Simulation summary

[vdW-DF2] W3Se4Te2 [Cm, #8], external pressure of 4.5 GPa: DOS near E_F (about ±0.2 eV) = 0.453 states/eV per atom
[PBEsol] AgCu2GaTe4 [I-42m], +2% biaxial strain in the (001) plane: DOS near E_F (about ±0.2 eV) = 0.565 states/eV per atom, energy difference ΔE with respect to the unstrained lattice = 2.903 meV/atom, direction-averaged in-plane stress σ_ip (positive for tension) = 0.947 GPa